First-principles data

HSE06 predicts that an O vacancy near the interface of the (001) face of monoclinic HfO2 on amorphous SiO2 (2.5 Å into the monoclinic HfO2 from interface 1, at a site bonded to 4 Hf) (remark: one site in one model; a metastable level; this method missed its lab check) has a vertical level above valence band of monoclinic HfO2 (charge +1 to 0) of 4.58 eV, a relaxation energy after the vertical transition (charge +1 to 0) of 1.13 eV, a vertical level above valence band of monoclinic HfO2 (charge 0 to +1) of 2.37 eV, a relaxation energy after the vertical transition (charge 0 to +1) of 1.09 eV and a mass-weighted displacement ΔQ between the charge states (+1/0) of 3.9 amu^½ Å.